First-principles data

GaN(10-10) with one NH₂ on each top Ga and one H on each top N, after 1.0 NH₂ per nm² are replaced by Cl, lateral cell area of 0.99 nm² by r2SCAN+rVV10 (remark: from a provisional projection) → mean Cl-Ga ICOHP (added Cl bonded to 1 Ga) -6.15 eV, mean Cl-Ga bond order ICOBI (added Cl bonded to 1 Ga) 0.76